Relaxed structures from a DFT study of the aqueous equilibrium [GeCl(H2O)2]⁺ + Cl⁻ ⇌ [GeCl2(H2O)] + H2O

They can include metastable forms and fragments. Learned potentials proposed many of the starting structures.

A dissolved species (2 Cl, 1 Ge, 2 H and 1 O atoms, singlet), relaxed in B3LYP-D4 in a continuum of water:
6
pbc="F F F"
Ge 0.937 0.118 0.859
Cl 1.835 1.281 -0.923
Cl 1.318 -2.019 0.071
O -1.006 0.118 -0.142
H -1.648 -0.49 0.269
H -1.436 0.993 -0.134

A dissolved species (2 Cl, 1 Ge, 4 H and 2 O atoms, singlet), relaxed in B3LYP-D4 in a continuum of water:
9
pbc="F F F"
Ge 0.045 -0.253 0.14
Cl 0.03 0.258 -2.126
Cl -0.401 1.867 0.979
O -2.369 -0.509 -0.072
O 2.384 0.418 0.117
H 2.917 -0.282 -0.296
H -2.757 -0.662 0.806
H 2.721 0.479 1.027
H -2.571 -1.317 -0.574

A dissolved species with 12 outer waters (2 Cl, 1 Ge, 26 H and 13 O atoms, singlet), relaxed in B3LYP-D4 in a continuum of water:
42
pbc="F F F"
Ge -3.348 -2.825 0.121
Cl -2.599 -4.384 1.7
Cl -3.268 -0.938 1.593
O -1.517 -2.569 -0.603
H -0.687 -2.447 -0.014
H -1.458 -1.978 -1.434
O 0.576 -2.386 0.889
H 0.757 -3.348 1.02
H 0.239 -2.061 1.767
O -1.835 3.972 -0.034
H -1.707 3.03 0.232
H -2.777 4.048 -0.25
O -0.386 -1.331 3.197
H -1.317 -1.224 2.929
H 0.007 -0.435 3.084
O 2.615 0.889 -1.388
H 2.658 0.377 -0.532
H 3.245 0.464 -1.99
O 2.576 -0.419 0.951
H 1.981 -1.194 0.845
H 2.055 0.183 1.53
O -1.458 -1.087 -2.715
H -0.921 -0.272 -2.519
H -1.017 -1.52 -3.462
O -1.139 1.361 0.537
H -1.803 0.671 0.718
H -0.753 1.148 -0.353
O -0.06 1.044 -1.936
H 0.913 0.924 -1.811
H -0.169 1.993 -2.2
O -0.199 3.761 -2.303
H 0.716 3.842 -1.946
H -0.787 3.935 -1.533
O 0.629 -5.119 1.246
H 0.829 -5.619 0.44
H -0.344 -5.129 1.307
O 0.763 1.073 2.448
H 0.885 1.884 2.963
H 0.078 1.278 1.759
O 2.374 3.649 -1.234
H 3.094 4.076 -1.721
H 2.558 2.682 -1.296

A dissolved species with 12 outer waters (2 Cl, 1 Ge, 28 H and 14 O atoms, singlet), relaxed in B3LYP-D4 in a continuum of water:
45
pbc="F F F"
Ge -1.339 -0.88 0.414
Cl -1.295 -1.988 -1.631
Cl -1.63 1.321 -0.405
O -3.883 -1.02 0.201
O 0.837 -0.557 0.152
H 1.393 -1.39 0.118
H -4.242 -0.424 0.904
H 1.225 0.033 0.854
H -4.118 -1.944 0.457
O 3.155 2.328 -0.306
H 2.727 1.999 0.515
H 2.787 1.749 -1.016
O -4.868 0.223 -2.011
H -4.519 -0.33 -1.267
H -5.648 -0.253 -2.335
O 5.824 1.849 -0.275
H 4.846 2.032 -0.247
H 6.135 1.995 0.631
O -0.528 2.553 2.384
H -0.996 2.252 1.579
H -1.058 2.209 3.12
O -4.815 0.929 1.891
H -5.124 1.498 1.142
H -5.616 0.716 2.393
O 1.807 1.237 1.909
H 0.994 1.728 2.195
H 2.247 0.943 2.72
O -5.483 2.349 -0.368
H -5.331 1.628 -1.029
H -6.421 2.576 -0.451
O 2.024 0.561 -2.137
H 1.454 0.198 -1.425
H 2.703 -0.141 -2.259
O 2.377 -2.697 -0.193
H 2.965 -2.918 0.545
H 2.972 -2.351 -0.905
O -4.391 -3.658 0.813
H -3.599 -4.033 1.231
H -5.097 -3.799 1.463
O 3.876 -1.537 -2.174
H 4.055 -2.046 -2.979
H 4.764 -1.245 -1.832
O 6.236 -0.687 -1.171
H 6.103 0.225 -0.802
H 6.497 -1.231 -0.413
